First-principles data

Formula  Symmetry  Method  Energy of formation [eV/atom]
MgRh2B2  I4/mmm  DFT (r2SCAN)  -0.5
Y4Ir13Si9  Pmmn  DFT (r2SCAN)  -1.1
LiTlMn2Br6  C2/c  r2SCAN+U+rVV10  -1.2
Na2TlCu2Cl6  P-1  r2SCAN+rVV10  -1.3
Ra2LuO3Cl  P4/nmm  DFT (r2SCAN)  -3.2
Co2ZnSi  Fm-3m  DFT (r2SCAN)  -0.2
CuZnGa  Pnma  DFT (r2SCAN)  -0.1
Mg2Ni3IrSi4  P-4m2  DFT (r2SCAN)  -0.5
Sr4Cu3Mn2O4Se4  C222  DFT (r2SCAN)  -1.8
CeAuI5  C2/c  r2SCAN+rVV10  -0.9
Sc3NbPt12  P4/mmm  DFT (r2SCAN)  -1.0
Ba4Au3Ge5  P-6m2  DFT (r2SCAN)  -0.7
Sr3RhO6  R-3  DFT (r2SCAN)  -2.1
KZnP3O9  R3  DFT (r2SCAN)  -2.3
Ag7Zn5In  Imm2  DFT (r2SCAN)  0.0
Rb2BaMnI6  R-3  r2SCAN+U+rVV10  -1.5